## β-Si$_3$N$_4$, V$_{Si}$–O$_{i}$ pair, charge +3, spin 1/2, about C1 symmetry, nucleus: N with 1 N at 1.36 Å and 2 Si at 1.77 to 1.83 Å, 1.36 Å from the atom with the most spin
PBEsol on HSE06 geometries results
isotropic ¹⁴N hyperfine coupling a: 2.41 MHz
axial ¹⁴N hyperfine coupling b (A∥ = a + 2b): 6.36 MHz
quadrupole coupling eQVzz/h of ¹⁴N: 5.36 MHz
net spin on the atom (in its Voronoi cell): 0.121 electrons